DFT results

Crystal	Symmetry	Case	Functional	Remark	Effective mass of electrons [mₑ]
Al<sub>2</sub>BiScO<sub>6</sub>	R3	+1.6% uniaxial strain along [0001], other dimensions held	mBJ	-	0.80
GaY<sub>4</sub>N<sub>5</sub>	R-3m	-	DFT (LDA)	-	0.25
PbHfSr<sub>2</sub>O<sub>6</sub>	Fm-3m	at 4.5 GPa	optB88-vdW	doubtful	0.34
ordered SrHf<sub>0.5</sub>Ti<sub>0.5</sub>O<sub>3</sub>	Amm2	-	mBJ	-	3.17